- orthorhombic TiZnO$_3$ (space group Cmc2$_1$, orthorhombic): PBEsol static dielectric constant ε$_0$ 120 [lab value: TiZnO3 (ilmenite, R-3): static permittivity = 19 (ceramic, microwave, 10 GHz)]
- monoclinic Ta$_2$YLaO$_8$ (space group P2, monoclinic), -1.2% (001) biaxial strain: r2SCAN static dielectric constant ε$_0$ 16